| compound | space group | system | theory | remark | ΔE_sub [eV] |
|---|---|---|---|---|---|
| GaAlAs2 | P2/m | Si substituting for As (next to 1 Al, 1 As and 2 Ga), 1 in 16 | r2SCAN | - | 1.3 |
| rutile SnO2 | P42/mnm | F substituting for O, under +2% of biaxial strain in the (001) plane, 1 in 16 | SevenNet-0 (machine-learned potential) | - | -0.1 |
| InBTeF4 | F-43m | As_Te center, 1-in-4 replacement | PBE | - | 1.4 |
| zincblende GaN | F-43m | Ge_Ga center, 1-in-16 replacement | PBE | doubtful: it includes the strain energy of another functional's geometry | 1.6 |
| ordered Ga0.25Al0.75N | Pm | Zn_Al center (site 3 of 3), 1-in-12 replacement | LDA | doubtful: it includes the strain energy of another functional's geometry | 4.7 |
| AlInPAs | Pmm2 | Si_P center, 1-in-8 replacement | r2SCAN | doubtful | 2.2 |
| Al5Mo | P-1 | Ge_Al center (next to 9 Al and 3 Mo), 1-in-30 replacement | LDA | doubtful: it includes the strain energy of another functional's geometry | 0.8 |
| Fe4LaP12 | Im-3 | Se_P center, 1-in-24 replacement | MACE-MPA-0 (machine-learned potential) | - | 0.6 |